ScAl (Pm-3m), free-standing 1.36 nm diameter [110] nanowire, 36 atoms per repeat, as Al18Sc18; r2SCAN; share of the bulk's bonds lost in the ideal cut (bonds of up to 3.51 Å) 22 %; share of undercoordinated atoms in the ideal cut 67 %
Ni2Si (Pnma), free-standing 0.64 nm diameter [100] nanowire, 15 atoms per repeat, as Ni10Si5; r2SCAN; share of the bulk's bonds lost in the ideal cut (bonds of up to 2.78 Å) 36 %; share of undercoordinated atoms in the ideal cut 87 %
OsSi (Pm-3m), free-standing 0.56 nm diameter [111] nanowire, 10 atoms per repeat, as Os5Si5; r2SCAN; share of the bulk's bonds lost in the ideal cut (bonds of up to 3.05 Å) 46 %; share of undercoordinated atoms in the ideal cut 100 %
Ta2Si (I4/mcm), free-standing 0.98 nm diameter [001] nanowire, 24 atoms per repeat, as Ta16Si8; r2SCAN; share of the bulk's bonds lost in the ideal cut (bonds of up to 3.16 Å) 24 %; share of undercoordinated atoms in the ideal cut 71 %
PdSi (Pnma), suspended 0.57 nm diameter [010]-oriented nanowire, 6 atoms per repeat, as Pd3Si3; r2SCAN; share of the bulk's bonds lost in the ideal cut (bonds of up to 2.93 Å) 48 %; share of undercoordinated atoms in the ideal cut 100 %
Pt$_{2}$Si (I4/mmm), suspended 0.63 nm diameter [100]-oriented nanowire, 8 atoms per repeat, as Pt5Si3; r2SCAN; share of the bulk's bonds lost in the ideal cut (bonds of up to 2.97 Å) 38 %; share of undercoordinated atoms in the ideal cut 88 %